With PET-MAD-S 1.6 (machine-learned potential), we obtain for SnPbCd8Se2Te8 (space group #65) a polycrystalline shear wave velocity of 1.858 km s⁻¹ and a θ_D from the mean sound velocity of 202.7 K.